tetragonal La2 Rh4 Sn3 Y1 [#115] was studied in DFT-r2SCAN, where its electronic density of states at the Fermi level N(E_F) equals 0.60 per eV per atom.

Nb2Au [P4/nmm] was studied in DFT-r2SCAN, where its electronic density of states at the Fermi level N(E_F) equals 0.77 per eV per atom.

monoclinic Ba8 In1 Mg2 [#12] was studied in DFT-r2SCAN, where its electronic density of states at the Fermi level N(E_F) equals 0.69 per eV per atom.

monoclinic Ge3 Sc2 Zn2 [#12] was studied in DFT-r2SCAN, where its electronic density of states at the Fermi level N(E_F) equals 0.30 per eV per atom.

Within DFT-r2SCAN, trigonal C1 Fe1 Ga1 V1 [#164] is found to have an electronic density of states at the Fermi level N(E_F) of 0.40 per eV per atom.

Within DFT-r2SCAN, cubic Cr1 Mn1 Rh1 Si1 [#216] is found to have an electronic density of states at the Fermi level N(E_F) of 0.38 per eV per atom.

Within DFT-r2SCAN, monoclinic Ag1 Hg1 Rb2 [#11] is found to have an electronic density of states at the Fermi level N(E_F) of 0.41 per eV per atom.

Within DFT-r2SCAN, tetragonal Al2 Ir2 Mn3 Ti1 [#115] is found to have an electronic density of states at the Fermi level N(E_F) of 0.50 per eV per atom.

Within DFT-r2SCAN, tetragonal Cu1 Rh4 Ti3 [#123] is found to have an electronic density of states at the Fermi level N(E_F) of 0.65 per eV per atom.

Within r²SCAN+rVV10, tetragonal La1 Mg2 Sb2 [#139] is found to have an electronic density of states at the Fermi level N(E_F) of 0.33 per eV per atom.

orthorhombic Au5 Rh1 Y6 [#71] was studied in DFT-r2SCAN, where its electronic density of states at the Fermi level N(E_F) equals 0.61 per eV per atom.

Within DFT-r2SCAN, tetragonal Ni1 Pt1 Rh1 Ru1 [#119] is found to have an electronic density of states at the Fermi level N(E_F) of 0.95 per eV per atom.